Task: estimate the r²SCAN result for a Ga atom (bonded to 4 O; 3.94 Å from the defect) at an O vacancy (charge +2; the missing O was bonded to 2 In and 1 Zn; nearest metals In at 2.2 Å, In at 2.3 Å, Zn at 2.5 Å, Zn at 2.9 Å and Ga at 3.5 Å) in non-crystalline In–Ga–Zn oxide with [In]:[Ga]:[Zn] = 2:1:2 (remark: such values missed their lab check; a learned potential made the glass).
Answer: quadrupole coupling C_Q of ⁷¹Ga -17.6 MHz and field-gradient asymmetry η 0.27

Q: What does r²SCAN give for PtAl₂ in Fm3̄m (fluorite lattice, pulled along [210], free to deform laterally and in shear) (remark: past the first instability in r2SCAN)?
A: The distance between the Al-Al neighbours that the load stretches most (at 10% tensile strain) is 3.246 Å, the distance between the Al-Al neighbours that the load stretches most (at 12.5% tensile strain) is 3.331 Å, the distance between the Al-Al neighbours that the load stretches most (at 15% tensile strain) is 3.408 Å, the distance between the Al-Al neighbours that the load stretches most (at 17.5% tensile strain) is 3.483 Å, the distance between the Al-Al neighbours that the load stretches most (at 20% tensile strain) is 3.559 Å and the distance between the Al-Al neighbours that the load stretches most (at 22.5% tensile strain) is 3.631 Å.

Q: What does r²SCAN on r²SCAN+rVV10 geometries give for a surface Hf atom (bonded to 6 O, and to N of the adsorbate; 1.0 Å below the adsorbate-free surface's top heavy atom) beside reacted HfCp(NMe2)3 (turned into C11H24HfN3 (with H from the slab, on Hf and O)) on hydroxylated monoclinic HfO2(001), with 7.6 bridging OH per nm² (coverage 0.95 per nm²) (remark: other products may be lower)?
A: The Bader charge of Hf (ground state) is 2.64 e and the Bader charge of Hf (with the core hole, counting its charge) is 2.75 e.

Task: estimate the HSE06 result for yttrium on the aluminum site neighboring magnesium on the aluminum site in AlN (charge +1, spin 1, about C1 symmetry, nucleus: Al with 4 N at 1.86 to 1.90 Å, 3.66 Å from the atom with the most spin) (remark: the isotropic part lacks core polarization).
Answer: isotropic ²⁷Al hyperfine coupling a -13.5 MHz and axial ²⁷Al hyperfine coupling b (A∥ = a + 2b) 0.42 MHz

Task: estimate the rev-vdW-DF2 result for SnSSe (Se/Sn/S, bottom to top) atop monolayer PtSe₂, AbC AcB stacking (stacking listed bottom to top, anions in uppercase, layers strained to a common in-plane lattice constant) (remark: not checked against measurements).
Answer: valence band maximum relative to the vacuum above -5.885 eV and conduction band minimum relative to the vacuum above -5.670 eV

Q: What does RPBE give for a single Ni adatom at an A step (with a square microfacet) of Pt(111) (remark: the same calculation in r2SCAN+rVV10 missed its lab check on barriers)?
A: The hopping barrier on the upper terrace is 0.221 eV, the hopping barrier along the step's foot is 0.664 eV, the barrier for descending the step by a hop, from its upper edge is 0.410 eV, the Ehrlich-Schwoebel barrier by a hop (descent saddle less terrace saddle) is 0.114 eV, the barrier for descending the step by exchange, from its upper edge is 0.382 eV and the Ehrlich-Schwoebel barrier by exchange (descent saddle less terrace saddle) is 0.086 eV.

Task: estimate the r²SCAN result for an In atom (bonded to 5 O; 3.74 Å from the defect) (the lower in coupling of 2 such) at an O vacancy holding two H (charge 0; as two H on metals; the missing O was bonded to 2 In and 1 Ga; nearest metals Ga at 1.9 Å, In at 2.0 Å, In at 2.1 Å, In at 3.4 Å and In at 3.8 Å) in amorphous In-Ga oxide (In:Ga = 2:1) (remark: such values missed their lab check, which had only other elements; a learned potential made the glass; the structure isn't a minimum in HSE06; includes a lasting rearrangement of the glass).
Answer: quadrupole coupling C_Q of ¹¹⁵In -363 MHz and field-gradient asymmetry η 0.60

Q: What does PBEsol ΔSCF on r²SCAN geometries give for a phosphorus-site vacancy neighboring tellurium on the phosphorus site in GaP (charge 0, atom: Ga with 2 P at 2.40 Å, 1 Ga at 2.61 Å and 1 Te at 2.99 Å, 1.9 Å from the defect) (remark: such values missed their lab check, which had only other elements; one k-point can split like atoms by about 0.3 eV)?
A: The core-level Ga 2p binding-energy shift (relative to the perfect crystal) is -0.03 eV.

Q: What does r²SCAN give for the Ti-for-Si substitution in the near-interface region of SiO₂ on polar-oriented 4H-SiC (SiC side of interface 2 between C-face 4H-SiC(0001̄) and SiO₂, depth 1.3 Å, site with bonds to 4 C) (remark: one site in one model; a metastable level in HSE06; includes a wider rearrangement of the stack; its depth differs with its charge)?
A: The transition level above valence band of 4H-SiC (-1/-2) is 1.65 eV.

Task: estimate the HSE06-D3(BJ)//r²SCAN+rVV10 with a ωB97M-V cluster correction result for the reaction GeCl4(g) + H* → GeCl3* + HCl(g) (exchange with a surface group; the two bonds swap partners) at a surface Ge atom on H-passivated Ge(110) (slab model with a 1.36 nm² lateral cell) (remark: not checked against measurements).
Answer: activation barrier (from the adsorbed state) 2.64 eV, transition-state energy (relative to the separated reactants) 2.23 eV, reverse barrier (from the adsorbed products) 2.77 eV and overall barrier (largest rise from any state to a later one, desorption included) 2.64 eV

Task: estimate the LAK on r²SCAN geometries result for an O atom (bonded to 3 In and 1 Ga; to 3 In without the defect; 3.03 Å from the defect) at an O vacancy holding one H (charge +1; as H on metal; the missing O was bonded to 3 In and 1 Ga; nearest metals In at 2.5 Å, In at 2.5 Å, In at 2.7 Å, Ga at 2.7 Å and In at 3.0 Å) in amorphous InGaO_x (In/Ga = 1/1) (remark: such values missed their lab check; a learned potential made the glass; includes a lasting rearrangement of the glass).
Answer: quadrupole coupling C_Q of ¹⁷O 2.99 MHz

Task: estimate the PBEsol ΔSCF on r²SCAN geometries result for tungsten on the hafnium site neighboring carbon on the oxygen site in HfZrO₄ in Pc (polar orthorhombic phase, Hf and Zr in alternate (001) planes, charge -2, on the O site with 2 Hf at 2.13 to 2.25 Å and 2 Zr at 2.13 to 2.26 Å, atom: W with 1 C at 1.87 Å and 5 O at 2.10 to 2.21 Å, part of the defect) (remark: such values missed their lab check, which had only other elements).
Answer: core-level W 4f binding-energy shift (relative to W on Hf's site at charge +2) -4.10 eV

Task: estimate the B3LYP-D4/C-PCM result for the aqueous cleavage of the Si-O bond of Si(CH3)2(OH)-OH (a cluster model of a low-k organosilicate) by water (3 further explicit waters, in pure water, associative path) (remark: this method missed its lab check).
Answer: Gibbs energy rise at 25 °C (between the two points that set ωB97M-V's barrier) 142.3 kJ/mol

Task: estimate the DD-r²SCAN result for an oxygen-site vacancy neighboring gallium on the zinc site in ZnO (total magnetic moment 1 μB for q = +2 and 0 μB for q = +1) (remark: one charge is never the lowest (negative U); the pair isn't bound at some charges).
Answer: mass-weighted displacement ΔQ between the charge states (+2/+1) 5.95 amu^½ Å and largest displacement of an atom between the charge states (+2/+1) 0.41 Å

Q: What does HSE06 ΔSCF on r²SCAN geometries give for an In atom (with a share of the trapped electrons; neighbours O at 2.15, 2.17 and 2.22 Å; nearest metal In at 2.98 Å; 1.74 Å from the defect) at an O vacancy holding one H (charge -1; as H on metal; the missing O was bonded to 4 In; nearest metals In at 1.7 Å, In at 1.9 Å, In at 2.6 Å, In at 2.6 Å and In at 4.0 Å) in amorphous In-Ga-Zn oxide (In:Ga:Zn = 10:1:1) (remark: not checked against measurements; a learned potential made the glass; it may ionize in a larger cell; metals trap two of the electrons, and in HSE06 such forms are almost never as stable as charge +1; without the cell's charged background, about 0.2 eV higher per unit of positive charge)?
A: The core-level In 3d binding-energy shift (relative to its element's mean in the defect-free film) is -0.10 eV.

Q: What does RPBE on rescaled r²SCAN geometries give for the Cl-Cl pair (Cl off-centre on a vacant Ru site) in Ru in P63/mmc (96-site supercell, 3.22 Å apart, on lattice sites 3.79 Å apart, sharing no host neighbours, each Cl beside 3 Ru) (remark: the same calculation in r2SCAN missed its lab check on indium's pairs in Cu and Ag; may include binding to the vacancy beside Cl)?
A: The binding energy (positive if they attract) is 0.140 eV.